* MgRb$_{2}$SnTe$_{4}$ in I$\bar{4}$2m: an optimally tuned hybrid (PBE-based, with a spin-orbit correction) calculated E$_{g}$,dir − E$_{g}$,fund (OT hybrid functional) 0.45 eV
* O$_{5}$TiTm$_{2}$ in Pnma: an optimally tuned hybrid (PBE-based) (remark: 4f levels left out) calculated E$_{g}$,dir − E$_{g}$,fund (OT hybrid functional) 0.09 eV, tuned short-range exact-exchange mixing parameter 28.0 %, second central moment of the Wannier function used in the tuning procedure 1.19 Å²
* N$_{3}$WY in C2/c: an optimally tuned hybrid (PBE-based, with a spin-orbit correction) calculated E$_{g}$,dir − E$_{g}$,fund (OT hybrid functional) 0.14 eV
* BaTe2F10 in C2/c: an optimally tuned hybrid (PBE-based, with a spin-orbit correction) calculated E$_{g}$,dir − E$_{g}$,fund (OT hybrid functional) 0.14 eV
* NaCN2H in Pbcm: an optimally tuned hybrid (PBE-based) calculated E$_{g}$,dir − E$_{g}$,fund (OT hybrid functional) 0.00 eV, tuned short-range exact-exchange mixing parameter 42.9 %, second central moment of the Wannier function used in the tuning procedure 2.67 Å²
* AlGaSb$_{2}$ in R3m: an optimally tuned hybrid (PBE-based, with a spin-orbit correction) calculated E$_{g}$,dir − E$_{g}$,fund (OT hybrid functional) 0.00 eV
* Nd4TiSn3O14 in R-3m: an optimally tuned hybrid (PBE-based) (remark: 4f levels left out) calculated E$_{g}$,dir − E$_{g}$,fund (OT hybrid functional) 0.00 eV, tuned short-range exact-exchange mixing parameter 23.5 %, second central moment of the Wannier function used in the tuning procedure 1.21 Å²
* Hf$_{2}$N$_{2}$O in P1: an optimally tuned hybrid (PBE-based, with a spin-orbit correction) calculated E$_{g}$,dir − E$_{g}$,fund (OT hybrid functional) 0.18 eV
* AsKLi$_{2}$ in Pmmn: an optimally tuned hybrid (PBE-based, with a spin-orbit correction) calculated E$_{g}$,dir − E$_{g}$,fund (OT hybrid functional) 0.00 eV
* chalcopyrite BeGeP$_{2}$: an optimally tuned hybrid (PBE-based, with a spin-orbit correction) calculated E$_{g}$,dir − E$_{g}$,fund (OT hybrid functional) 0.32 eV
* Ag$_{2}$LiPS$_{4}$ in I$\bar{4}$2m: an optimally tuned hybrid (PBE-based, with a spin-orbit correction) calculated E$_{g}$,dir − E$_{g}$,fund (OT hybrid functional) 0.16 eV
* LuO$_{6}$SbSn in P312: an optimally tuned hybrid (PBE-based, with a spin-orbit correction) calculated E$_{g}$,dir − E$_{g}$,fund (OT hybrid functional) 0.06 eV